Compound  Case  Functional  Remark  Result
Al substitution for Mo at the (114)[1-10] symmetric tilt GB in C11b-type MoSi2  segregation site: most compressed Mo, boundary area per solute atom = 0.81 nm²  r²SCAN  not checked against measurements  segregation energy from a substitutional site in bulk MoSi2 (negative if bound) -0.39 eV
Mo-site Si at the commensurate tetragonal MoSi2(110)/TiN(111) heterointerface, Ti-terminated on the TiN side  one antisite atom per 0.71 nm², 4:9 coincidence of surface cells, 0.1° rotation, TiN strained by 0.9% and 0.6%  r²SCAN  not checked against measurements; an idealized interface, with no sites tried inside the TiN  segregation energy from a substitutional site in bulk MoSi2 (negative if bound) (most stable site) -3.77 eV